Computed values

| Formula | Method | Remark | Defect segregation energy with respect to bulk NiSi (negative = bound) [eV] |
|---|---|---|---|
| diffusion of the pair of substitutional B and a vacancy on Si sites along the (101) twin boundary in MnP-type NiSi | RPBE | not checked against measurements | -0.05 |